We ran r2SCAN on La6Al2GeS14 (No. 143) and found that its energy separation between the two highest valence bands is 0.05 eV. We ran r2SCAN on Na2TlAlF6 (No. 146) and found that its energy separation between the two highest valence bands is 1.24 eV.